Computed values

crystal, symmetry, system, theory, lowest optical phonon at the zone centre (negative if imaginary) [cm⁻¹]
CdTaO3, Pm-3m, -, SevenNet-0 (machine-learned potential), -103.0
Al2NP, P3m1, at 10 GPa, DFT (LDA), 136.2
PbSi₆C₇, R3m, -, MACE-MPA-0 (machine-learned potential), 68.35
galena (PbS), Fm-3m, "+1.5% biaxial strain in the (001) plane, other dimensions held", DFT-PBE, -33.88